Calculated properties

With LDA, we obtain for TiSi4C5 [R3m] (-1% uniaxial strain along [1-100]) a calculated band gap of 0.99 eV.

Calculations on orthorhombic Al6Rh2IrCo2Ru [#42] with MACE-MPA-0 (machine-learned potential) yield a shear modulus (Hill average) of 116.3 GPa, a Young's modulus (Hill average) of 293.8 GPa, a highest zone-centre vibration of the computed cell of 384.8 cm⁻¹, an energy relative to the Pmm2 order with 33% unlike pairs of 1.629 meV/atom, a Poisson's ratio (Hill average) of 0.264 and a longitudinal speed of sound in a polycrystal of 6.600 km/s.